DFT results

Formula, System, Method, Remark, Electron affinity (EA) [eV]
tin disulfide (SnS2), "sheet, double layer, interlayer rotation 180°, S–S eclipsed across the interface", HSE06+D3(BJ), -, 5.02
ordered In0.5Ga0.5S, "sheet, double layer, interlayer rotation 180°, S–S eclipsed across the interface", PBE+D3(BJ), doubtful, 4.26
tungsten disulfide (WS2), "sheet, bilayer, parallel stacking, S above a hollow site", rev-vdW-DF2, doubtful, 4.07
MoTe2, sheet, r²SCAN+rVV10, -, 3.73
Ga2SeS, "sheet, two layers, parallel, S over a hollow", LDA, doubtful, 4.18
InTe, "sheet, two layers, parallel, Te over a hollow", r²SCAN+D3(BJ), doubtful, 3.94
HfSSe, sheet, PBEsol, -, 5.11
BiSbSeTe2, sheet, HSE06@PBE, doubtful, 4.47